Simulation summary

According to MS0, C₆H₄Br₂O₂S in #7 has an electron effective mass of 1.04 electron masses.
According to hybrid DFT (HSE06), AuScBaTe₃ in #63 (-2.4% biaxial strain in the (001) plane, other dimensions held) has a calculated band gap of 0.83 eV.
According to rev-vdW-DF2, PdS2Br6 in P-1 has a volume of 28.4 Å³ per atom.
At the DFT (r2SCAN) level, SnGe₂SeTe₂ in #164 (+3% biaxial strain in the (11-20) plane) shows a density of states within about 0.2 eV of the Fermi level of 0.032 states/eV per atom and a mean in-plane stress, positive in tension of 2.909 GPa.
According to PET-MAD-S 1.6 (machine-learned potential), SnRh₂Ba in #194 (-2% biaxial strain in the (10-10) plane) has a volume of 24.8 Å³ per atom.
At the DFT (PBEsol) level, BaMgAu in P-62m shows a volume of 28.0 Å³ per atom.
At the SevenNet-0 (machine-learned potential) level, Bi₂Ca₂O₇ in #12 shows a lowest optical phonon at the zone centre (negative if imaginary) of -42.81 cm⁻¹.
At the WC level, CuNa₅N₂ in #139 (-0.5% uniaxial strain along [001]) shows a volume of 22.9 Å³ per atom.